LAK on r2SCAN geometries gives an In atom (bonded to 4 O and 1 H; to 4 O without the defect; 1.99 Å from the defect) at interstitial H (charge -1; as H on metal; nearest metals In at 1.8 Å, In at 2.0 Å, In at 2.8 Å, In at 3.2 Å and In at 3.3 Å) in amorphous In2O3 (remark: such values missed their lab check, which had only other elements; a learned potential made the glass; usually not the lowest form at this charge) a ¹¹⁵In NQCC (C_Q) of 167 MHz.
rev-vdW-DF2 predicts that NH3/Ru(10-15) (surface cell area 1.35 nm²) (remark: the program warned about an electronic state) has a mean adsorption energy per adsorbate at 7.4 per nm² (negative values mean binding) of -0.80 eV.
r2SCAN+rVV10 gives wurtzite AlN alloyed with Ca and Hf at 8.33% and 8.33% of the cation sites, respectively (film orientation (0001), +2% biaxial strain, Al40Ca4Hf4N48 simulation cell, one quasi-random structure) a mean net Bader charge of Al of 2.49 e, a mean net Bader charge of Ca of 1.44 e, a mean net Bader charge of Hf of 2.35 e and a mean net Bader charge of N of -2.39 e.
r2SCAN on r2SCAN+rVV10 geometries predicts that the reaction Si-H + CH3OH → Si-OCH3 + H2 of one molecule with one Si-H bond in hydrogenated amorphous silicon carbon nitride (SiCN:H) with 39 at.% H (model composition Si36N22C28H54) (lowest of all such bonds tested) (remark: the same calculation in r2SCAN+rVV10 missed its lab check on reaction energies; the glass is a bond-switching model) has a ΔEr (free gas + empty glass → reacted glass + free gaseous byproduct, < 0 if favorable) of -1.03 eV.